- Hf2ZrRhAu2Al3 (Amm2), Ti substituting for Zr, 1 in 4: r²SCAN cell length a 4.095 Å, b-axis lattice constant 11.61 Å, lattice parameter c 6.691 Å, average distance from the dopant site to its 11 nearest neighbors 2.980 Å, volume change per atom -0.785 %
- tetragonal SrHfO<sub>3</sub>, Rh<sub>Sr</sub>, on 1 of 6 sublattice sites: PBEsol cell length a 5.671 Å, lattice parameter c 8.252 Å, volume change per atom -1.740 %
- NaMg2AlSe4 (I-42m): HSE06 cell length a 6.242 Å, lattice parameter c 10.83 Å, density 3.263 g/cm3, average nearest-neighbor distance 2.491 Å, minimum atomic pair distance r<sub>min</sub> 2.385 Å
- ZnTiF6 (R-3), Cd substituting for Zn, 1 in 4: r²SCAN (remark: doubtful) cell length a 5.170 Å
- monoclinic La<sub>3</sub>BiO<sub>3</sub> (#12), Y<sub>La</sub> (site 1 of 3), on 1 of 18 sublattice sites: r²SCAN cell length a 13.91 Å, b-axis lattice constant 4.159 Å, lattice parameter c 12.38 Å, average distance from the dopant site to its 4 nearest neighbors 2.300 Å, volume change per atom -0.739 %
- SO3 (P21/c), Se substituting for O (site 2 of 3), 1 in 24: r2SCAN+D3(BJ) cell length a 6.126 Å, b-axis lattice constant 4.065 Å, lattice parameter c 9.738 Å, average distance from the dopant site to its nearest neighbor 1.993 Å, volume change per atom 11.65 %
- tetragonal InSn<sub>2</sub>Sb<sub>3</sub> (#139), Se<sub>Sb</sub> (next to 1 In and 5 Sn), on 1 of 15 sublattice sites: r²SCAN cell length a 4.325 Å, lattice parameter c 18.28 Å, average distance from the dopant site to its 6 nearest neighbors 3.026 Å, volume change per atom -0.654 %
- hexagonal Na<sub>3</sub>P (#194): PBEsol cell length a 4.920 Å, lattice parameter c 8.763 Å, density 1.807 g/cm3, average nearest-neighbor distance 2.865 Å, average bond length from Na to its 9 closest atoms 3.118 Å; vs experimental value: a = 4.98, c = 8.8 Å (Na3As type), density = 1.75 g/cm³ (Na3As type, X-ray density)
- Sc6GaN7 (I4/mmm): r²SCAN cell length a 3.165 Å, lattice parameter c 31.14 Å
- rhombohedral AgCu<sub>3</sub>Ni<sub>2</sub>Sn<sub>2</sub> (#166): r²SCAN cell length a 4.315 Å, lattice parameter c 21.17 Å, density 9.534 g/cm3, average nearest-neighbor distance 2.567 Å, minimum atomic pair distance r<sub>min</sub> 2.493 Å
- tetragonal Mn<sub>2</sub>AgSnSe<sub>4</sub> (#121), Pb<sub>Sn</sub>, on 1 of 4 sublattice sites: PBEsol cell length a 5.848 Å, lattice parameter c 11.94 Å, average distance from the dopant site to its 4 nearest neighbors 2.882 Å, volume change per atom 0.322 %
- TiWCN (P3), Nb substituting for Ti (site 3 of 3), 1 in 9: r²SCAN cell length a 5.145 Å, lattice parameter c 5.694 Å, average distance from the dopant site to its 6 nearest neighbors 2.161 Å, volume change per atom 0.645 %
- trirutile-type NiTa<sub>2</sub>O<sub>6</sub>, Mn<sub>Ni</sub>, on 1 of 4 sublattice sites: r²SCAN cell length a 4.738 Å, lattice parameter c 9.137 Å, average distance from the dopant site to its 6 nearest neighbors 2.134 Å, volume change per atom 1.024 %
- trigonal Mo<sub>2</sub>CoNi<sub>2</sub>Si<sub>4</sub> (#164): r²SCAN cell length a 3.777 Å, lattice parameter c 10.07 Å, density 6.413 g/cm3, average nearest-neighbor distance 2.339 Å, minimum atomic pair distance r<sub>min</sub> 2.266 Å
- tetragonal BaCaBi (#129): r²SCAN cell length a 5.065 Å, lattice parameter c 9.219 Å, density 5.426 g/cm3, average nearest-neighbor distance 3.479 Å, average bond length from Ca to its 8 closest atoms 3.464 Å
- rhombohedral MgMoF<sub>6</sub> (#148): PBEsol cell length a 5.552 Å, lattice parameter c 13.62 Å
- Zn3In2Ge3N8 (Cmm2): r²SCAN cell length a 6.514 Å, b-axis lattice constant 6.596 Å, lattice parameter c 9.375 Å
- trigonal HfZr<sub>3</sub>Sn<sub>2</sub>N<sub>2</sub> (#156), Na<sub>Zr</sub> (site 1 of 3), on 1 of 12 sublattice sites: r²SCAN cell length a 3.301 Å, lattice parameter c 14.61 Å, average distance from the dopant site to its 3 nearest neighbors 2.369 Å, volume change per atom 0.350 %
- tetragonal ScHfAu<sub>4</sub> (#123): r²SCAN cell length a 3.550 Å, lattice parameter c 8.712 Å, density 15.29 g/cm3, average nearest-neighbor distance 2.882 Å, minimum atomic pair distance r<sub>min</sub> 2.876 Å
- wurtzite GaP (#186), Se<sub>Ga</sub>, 6.25% Se doping: r²SCAN cell length a 3.864 Å, lattice parameter c 6.376 Å, average distance from the dopant site to its 4 nearest neighbors 2.603 Å, volume change per atom 1.831 %
- rhombohedral Ti<sub>7</sub>C<sub>3</sub>N<sub>4</sub> (#166), B<sub>N</sub> (site 2 of 2), 25% B doping: r²SCAN cell length a 3.033 Å, lattice parameter c 52.83 Å, average distance from the dopant site to its 6 nearest neighbors 2.249 Å, volume change per atom 2.771 %
- ZrSn2PtS8 (C2/m), Ga substituting for Sn, 1 in 4: r²SCAN cell length a 12.38 Å, b-axis lattice constant 7.367 Å, lattice parameter c 7.009 Å, average distance from the dopant site to its 6 nearest neighbors 2.480 Å, volume change per atom -2.158 %
- SnWMoS<sub>6</sub>, sheet: r²SCAN cell length a 3.306 Å, b-axis lattice constant 17.61 Å, out-of-plane distance between the outermost atoms 3.171 Å
- orthorhombic Ba<sub>4</sub>Ti<sub>3</sub>O<sub>10</sub> (#42): r²SCAN cell length a 5.700 Å, b-axis lattice constant 29.17 Å, lattice parameter c 5.721 Å